First-principles data

S in place of one Si atom 0.7 Å below the Si/Ti-terminated TiSi(210) surface, axes b < c < a | rev-vdW-DF2 | height of S above the clean surface's top atoms -0.40 Å | displacement of S from the lattice site 0.39 Å | distance from S to the nearest Ti 2.32 Å | distance from S to the nearest Si 2.68 Å | Bader charge of S -1.22 e | largest displacement of a host atom 0.23 Å